Computed values

Ga2AlAs3 in Cm, Cm order with 44% unlike pairs by PW91 (remark: doubtful: it includes the strain energy of another functional's geometry) -> energy relative to the Cm order with 50% unlike pairs -0.351 meV/atom
NiTiHf₂Si₄ in Pm, monoclinic by DFT (PBEsol) -> formation energy -0.59 eV/atom
Ag2PdCoF7 in Imma by PBE+U -> volume 14.4 Å³/atom
PbSiGe₂ in Pmm2, orthorhombic, +4.5% uniaxial deformation along [100], cell otherwise fixed by PET-OMAD-S (machine-learned potential) -> energy relative to the unstrained cell 14.03 meV/atom, uniaxial stress, positive in tension 3.760 GPa
Ti₂NiRu in P4/mmm, tetragonal by PET-OMat-S (machine-learned potential) -> volume 14.1 Å³/atom
MnCrS₄ in Cmmm, orthorhombic by DFT (PBE) (remark: not the ground state) -> lattice constant a 7.731 Å, lattice constant b 7.803 Å, lattice constant c 3.470 Å, density 3.731 g/cm³, mean distance to the nearest neighbour 2.305 Å
Al₃BN₄ in Cmc2₁, orthorhombic by DFT (PBE) (remark: without LO-TO splitting) -> highest zone-center phonon frequency 842 cm-1
ZnS in P6₃mc, hexagonal, at 12 GPa, starting from the P63mc structure by PBE+D3(BJ) (remark: doubtful: it includes the strain energy of another functional's geometry) -> enthalpy relative to the R3m structure 0.49 meV/atom
GaAlCdS₄ in P2, monoclinic, uniaxial [100] strain of -1% by DFT (PBE) -> lattice constant a 5.578 Å, lattice constant b 10.35 Å, lattice constant c 5.652 Å, density 3.433 g/cm³, mean distance to the nearest neighbour 2.326 Å, shortest distance from Cd to its first shell of neighbours 2.563 Å
Al4Sb3As in P-43m by DFT (PBE) -> volume 28.5 Å³/atom
Mg2Cd2SSeTe2 in Pmm2, +1% biaxial strain in the (001) plane, other dimensions held by DFT (PBE) -> mean electron effective mass 0.14 m_e
NiCo₂RuSi₈ in R3m, rhombohedral by DFT (PBE) -> lattice constant a 3.808 Å, lattice constant c 38.67 Å, density 5.153 g/cm³, mean distance to the nearest neighbour 2.317 Å, shortest distance from Si to its first shell of neighbours 2.257 Å, longest distance from Si to its first shell of neighbours 2.750 Å
As₂Te₃, freestanding sheet by DFT (PBEsol) -> calculated band gap 0.48 eV
ZrHfSi2 in Pm by DFT (PBEsol) -> density of states within about 0.4 eV of the Fermi level 0.289 states/eV per atom
Ag2InSbO5 in P4mm by CHGNet 0.3.0 (machine-learned potential) -> volume 15.1 Å³/atom
cubic FeBiO₃ by r2SCAN meta-GGA -> density of states within about 0.2 eV of the Fermi level 0.394 states/eV per atom, spin polarisation near the Fermi level -46.83 %, largest spin moment on one atom 3.383 μB; vs observed: FeBiO3 (R3c): ordered moment 3.75 μB (for Fe)
InMgMn₆C₂ in Fm3̄m, cubic, ferromagnetic (111) planes stacked antiferromagnetically by DFT-LDA -> net magnetic moment 0.08 μB/atom
ordered Ga₀.₅Al₀.₅N in P3m1, trigonal, uniaxial [0001] strain of +1.5% by PET-OMat-S (machine-learned potential) -> energy relative to the unstrained cell 2.583 meV/atom, uniaxial stress, positive in tension 5.022 GPa
Sn5SiC6 in P31m by HSE06 hybrid DFT -> calculated smallest direct gap 2.378 eV
ordered Mo₀.₅W₀.₅Te₂ in P3̄m1, trigonal by rev-vdW-DF2 -> volume 25.4 Å³/atom
WSbI in P6̄m2, hexagonal, pressurized to 4.5 GPa by DFT-LDA -> density of states within about 0.2 eV of the Fermi level 0.864 states/eV per atom
Bi₂Y in Cmce, orthorhombic by DFT (PBEsol) -> formation energy -0.62 eV/atom
In₃GaSbBi₃ in Pmm2, orthorhombic, uniaxial [100] strain of +0.5% by DFT (PBEsol) (remark: doubtful) -> density of states within about 0.2 eV of the Fermi level 0.308 states/eV per atom
SnZrHf₂O₈ in P1, triclinic, uniaxial [001] strain of +1.6% by HSE06@PBE -> calculated band gap 5.33 eV
InAuS₂, freestanding sheet, with the lattice vectors of AuInSe₂ by PET-OMAD-S (machine-learned potential) (remark: without LO-TO splitting) -> highest zone-center phonon frequency 302 cm-1
Ta3Nb4N7 in C2/m, at 6 GPa by DFT (PBEsol) -> density of states within about 0.4 eV of the Fermi level 0.379 states/eV per atom
ordered TaW₀.₅Mo₀.₅C₂ in Amm2, orthorhombic by DFT (PBEsol) -> elastic Debye temperature 580.9 K
Au2BrI in Amm2 by PBE+D3(BJ) -> volume 28.0 Å³/atom
Mg₃PbS₂Se₂ in Cmmm, orthorhombic by HSE06@PBE -> calculated band gap 1.88 eV
PbSi₃Ge₄ in P3m1, trigonal by DFT (PBEsol) -> formation energy 0.14 eV/atom
MgYAuPb in F-43m, +2% biaxial strain in the (001) plane, other dimensions held by DFT (PBE) -> energy relative to the unstrained cell 5.744 meV/atom, mean in-plane stress, positive in tension 2.267 GPa
NiPd in P4/nmm by DFT (PBE) -> density of states within about 0.2 eV of the Fermi level 1.339 states/eV per atom, mean Fermi velocity 2.742 10⁵ m/s, spin polarisation near the Fermi level -67.52 %, largest spin moment on one atom 0.826 μB